Calculated properties

According to harmonic transition-state theory on r²SCAN+rVV10//rev-vdW-DF2, CHCHCHCHC* → CHCCHCHC* + H* on Ru(10$\bar{1}$1) (remark: the same calculation in rev-vdW-DF2 missed its lab check on barriers; the saddle is mainly another motion than the bond's breaking) has a log10 of the forward rate coefficient in s⁻¹ at 200 °C of 4.8, a log10 of the forward rate coefficient in s⁻¹ at 300 °C of 6.2, a log10 of the forward rate coefficient in s⁻¹ at 400 °C of 7.2 and a log10 of the reverse rate constant in s⁻¹ at 300 °C, per site at unit coverages of 4.3.

According to harmonic transition-state theory on optB88-vdW//rev-vdW-DF2, the reaction MoH2Cp2* + O* → MoH2(Cp)* + cyclo[CH(O)CHCHCHCH]* on Mo(110) (remark: the same calculation in rev-vdW-DF2 missed its lab check on barriers; a lower minimum lies just before the saddle) has a log10 of the forward rate coefficient in s⁻¹ per surface site at 200 °C, for unit coverages of the reactants of 3.7, a log10 of the forward rate coefficient in s⁻¹ per surface site at 300 °C, for unit coverages of the reactants of 5.4 and a log10 of the forward rate coefficient in s⁻¹ per surface site at 400 °C, for unit coverages of the reactants of 6.6.